amorphous In-Zn oxide (In:Zn = 1:1), O atom (neighbours Zn at 1.99 Å (which has 4 O), In at 2.13 Å (5 O), In at 2.14 Å (5 O), In at 2.15 Å (5 O); 2.81 Å from the defect) at an O vacancy (charge +2; the missing O was bonded to 3 In and 1 Zn; nearest metals In at 2.0 Å, Zn at 2.2 Å, In at 2.4 Å, In at 2.5 Å and In at 3.5 Å), 1 eV broadening, energy scale calibrated to ZnO's measured peak
functional: r2SCAN with half a core hole
remark: such values missed their lab check; a learned potential made the glass
O K-edge absorption threshold (taken at a cross-section of 0.25 Mb): 531.97 eV
O K-edge XAS intensity-weighted average energy (IWAE, 528–548 eV): 538.35 eV
oxygen K-edge absorption peak energy (1st of 2 peaks): 533.6 eV
energy of the 2nd of 2 peaks in the O K-edge XANES: 536.2 eV

amorphous 3:2:1 indium-gallium-zinc oxide, O atom (neighbours In at 2.11 Å (which has 6 O), In at 2.16 Å (6 O), Zn at 2.27 Å (5 O), In at 2.32 Å (6 O)), quenched sample no. 3, free of defects, convolved with a 1 eV broadening function, energies calibrated on the observed peak of ZnO
functional: LAK with a full core hole on r2SCAN geometries
remark: such values missed their lab check; a learned potential made the glass
O K-edge absorption threshold (taken at a cross-section of 0.25 Mb): 531.26 eV
O K-edge XAS intensity-weighted average energy (IWAE, 528–548 eV): 537.93 eV
oxygen K-edge absorption peak energy (1st of 2 peaks): 532.8 eV
energy of the 2nd of 2 peaks in the O K-edge XANES: 538.7 eV

amorphous 2:1:1 indium-gallium-zinc oxide, O atom (neighbours Ga at 1.83 Å (which has 4 O), Ga at 1.95 Å (5 O), In at 2.16 Å (6 O)), quenched sample no. 8, free of defects, convolved with a 1 eV broadening function, energies calibrated on the observed peak of ZnO
functional: LAK with a full core hole on r2SCAN geometries
remark: such values missed their lab check; a learned potential made the glass
O K-edge absorption threshold (taken at a cross-section of 0.25 Mb): 531.96 eV
O K-edge XAS intensity-weighted average energy (IWAE, 528–548 eV): 538.84 eV
oxygen K-edge absorption peak energy (1st of 3 peaks): 533.6 eV
energy of the 2nd of 3 peaks in the O K-edge XANES: 539.7 eV
position of the 3rd of 3 oxygen K-edge X-ray absorption peaks: 546.0 eV

amorphous GaZnO_x (Ga/Zn = 1/2), O atom (neighbours Ga at 1.84 Å (which has 5 O), Ga at 1.93 Å (6 O), Zn at 2.05 Å (4 O), Zn at 2.11 Å (4 O)), quenched sample no. 5, free of defects, convolved with a 1 eV broadening function, energies calibrated on the observed peak of ZnO
functional: r2SCAN with a full core hole
remark: such values missed their lab check; a learned potential made the glass
O K-edge absorption threshold (taken at a cross-section of 0.25 Mb): 532.47 eV
O K-edge XAS intensity-weighted average energy (IWAE, 528–548 eV): 539.37 eV
oxygen K-edge absorption peak energy (1st of 4 peaks): 534.7 eV
energy of the 2nd of 4 peaks in the O K-edge XANES: 539.5 eV
position of the 3rd of 4 oxygen K-edge X-ray absorption peaks: 542.1 eV
E_peak (O K-edge XAS, peak 4 of 4): 546.0 eV

low-density non-crystalline InGaZnO4 (mass density 5.24 g/cm³), O atom (neighbours Ga at 1.81 Å (which has 4 O), Ga at 1.85 Å (4 O), In at 2.08 Å (5 O)), quenched sample no. 5, free of defects, convolved with a 1 eV broadening function, energies calibrated on the observed peak of ZnO
functional: LAK with a full core hole on r2SCAN geometries
remark: such values missed their lab check; a learned potential made the glass
O K-edge absorption threshold (taken at a cross-section of 0.25 Mb): 532.65 eV
O K-edge XAS intensity-weighted average energy (IWAE, 528–548 eV): 538.72 eV
oxygen K-edge absorption peak energy (1st of 3 peaks): 534.4 eV
energy of the 2nd of 3 peaks in the O K-edge XANES: 537.7 eV
position of the 3rd of 3 oxygen K-edge X-ray absorption peaks: 543.4 eV

amorphous InZnO_x (In/Zn = 2/1), O atom (neighbours In at 2.07 Å (which has 5 O), In at 2.14 Å (6 O), In at 2.20 Å (6 O)), quenched sample no. 5, free of defects, convolved with a 1 eV broadening function, energies calibrated on the observed peak of ZnO
functional: r2SCAN with a full core hole
remark: such values missed their lab check; a learned potential made the glass
O K-edge absorption threshold (taken at a cross-section of 0.25 Mb): 530.94 eV
O K-edge XAS intensity-weighted average energy (IWAE, 528–548 eV): 538.20 eV
oxygen K-edge absorption peak energy (1st of 2 peaks): 533.2 eV
energy of the 2nd of 2 peaks in the O K-edge XANES: 538.6 eV

amorphous InZnO_x (In/Zn = 1/5), O atom (of a hydroxyl; neighbours Zn at 2.00 Å (which has 5 O), Zn at 2.00 Å (4 O), Zn at 2.02 Å (4 O); H at 1.022 Å; 1.02 Å from the defect) at interstitial H (charge +1; as a hydroxyl; nearest metals Zn at 2.4 Å, Zn at 2.4 Å, Zn at 2.4 Å, Zn at 2.5 Å and Zn at 2.5 Å), spectrum broadened by 1 eV, photon energies calibrated using the experimental ZnO peak
functional: LAK with a full core hole on r2SCAN geometries
remark: such values missed their lab check; a learned potential made the glass
O K-edge absorption threshold (taken at a cross-section of 0.25 Mb): 533.78 eV
O K-edge XAS intensity-weighted average energy (IWAE, 528–548 eV): 539.84 eV
photon energy hν of the single maximum in the O K-edge photoabsorption cross-section: 540.0 eV

amorphous InGaO_x (In/Ga = 1/1), O atom (neighbours In at 2.06 Å (which has 5 O), In at 2.11 Å (5 O), In at 2.14 Å (6 O)), quenched sample no. 8, free of defects, convolved with a 1 eV broadening function, energies calibrated on the observed peak of ZnO
functional: r2SCAN with a full core hole
remark: such values missed their lab check; a learned potential made the glass
O K-edge absorption threshold (taken at a cross-section of 0.25 Mb): 531.27 eV
O K-edge XAS intensity-weighted average energy (IWAE, 528–548 eV): 538.22 eV
oxygen K-edge absorption peak energy (1st of 3 peaks): 532.8 eV
energy of the 2nd of 3 peaks in the O K-edge XANES: 536.0 eV
position of the 3rd of 3 oxygen K-edge X-ray absorption peaks: 538.1 eV

amorphous In-Ga-Zn oxide (In:Ga:Zn = 1:3:2), O atom (neighbours Ga at 1.91 Å (which has 4 O), Zn at 1.96 Å (4 O), Zn at 2.11 Å (4 O), In at 2.20 Å (5 O); 2.18 Å from the defect) at an O vacancy (charge +2; the missing O was bonded to 3 Ga and 1 Zn; nearest metals Ga at 2.1 Å, Ga at 2.3 Å, Ga at 2.3 Å, Zn at 2.4 Å and Ga at 3.0 Å), 1 eV broadening, energy scale calibrated to ZnO's measured peak
functional: r2SCAN with half a core hole
remark: such values missed their lab check; a learned potential made the glass
O K-edge absorption threshold (taken at a cross-section of 0.25 Mb): 532.05 eV
O K-edge XAS intensity-weighted average energy (IWAE, 528–548 eV): 538.91 eV
oxygen K-edge absorption peak energy (1st of 2 peaks): 534.6 eV
energy of the 2nd of 2 peaks in the O K-edge XANES: 544.3 eV

amorphous InZnO_x (In/Zn = 5/1), random O atom, defect-free
functional: r2SCAN with a full core hole
remark: such values missed their lab check; a learned potential made the glass
mean O K-edge onset energy of the 16 sites coordinated by 3 In and 1 Zn (at a cross section of 0.25 Mb, 1 eV broadening, aligned to the experimental ZnO peak): 531.62 eV
site-averaged O K-edge XANES onset energy (18 sites with 4 In nearest neighbors, 0.25 Mb cross-section criterion, 1 eV broadening, energy scale aligned with the measured ZnO peak): 531.59 eV
O K-edge XAS centroid (528–548 eV, 1 eV broadening, calibrated to the measured ZnO peak, averaged over 56 sites): 538.27 eV
O K-edge absorption centroid (528–548 eV, 1 eV broadening, calibrated to the measured ZnO peak, minimum over 56 sites): 537.80 eV
centre of gravity of the oxygen K-edge X-ray absorption from 528 to 548 eV, with 1 eV broadening and the energy scale set by the measured ZnO peak, largest of 56 site values: 538.81 eV
O K-edge centroid scatter (1σ, 56 sites): 0.25 eV

amorphous Ga-Zn oxide (Ga:Zn = 5:1), O atom (neighbours Ga at 1.85 Å (which has 4 O), Ga at 1.88 Å (3 O), Zn at 2.18 Å (5 O); 2.71 Å from the defect) at an O vacancy (charge 0; the missing O was bonded to 3 Ga; nearest metals Ga at 1.5 Å, Ga at 1.9 Å, Ga at 2.5 Å, Ga at 3.1 Å and Ga at 3.5 Å), 1 eV broadening, energy scale calibrated to ZnO's measured peak
functional: r2SCAN with a full core hole
remark: such values missed their lab check; a learned potential made the glass
O K-edge absorption threshold (taken at a cross-section of 0.25 Mb): 532.27 eV
O K-edge XAS intensity-weighted average energy (IWAE, 528–548 eV): 538.28 eV
oxygen K-edge absorption peak energy (1st of 2 peaks): 534.3 eV
energy of the 2nd of 2 peaks in the O K-edge XANES: 537.2 eV

amorphous GaZnO_x (Ga/Zn = 2/1), O atom (neighbours Ga at 1.83 Å (which has 4 O), Ga at 1.87 Å (4 O), Zn at 2.00 Å (4 O)), quenched sample no. 5, free of defects, convolved with a 1 eV broadening function, energies calibrated on the observed peak of ZnO
functional: LAK with a full core hole on r2SCAN geometries
remark: such values missed their lab check; a learned potential made the glass
O K-edge absorption threshold (taken at a cross-section of 0.25 Mb): 532.59 eV
O K-edge XAS intensity-weighted average energy (IWAE, 528–548 eV): 538.46 eV
oxygen K-edge absorption peak energy (1st of 4 peaks): 535.8 eV
energy of the 2nd of 4 peaks in the O K-edge XANES: 537.8 eV
position of the 3rd of 4 oxygen K-edge X-ray absorption peaks: 541.0 eV
E_peak (O K-edge XAS, peak 4 of 4): 546.3 eV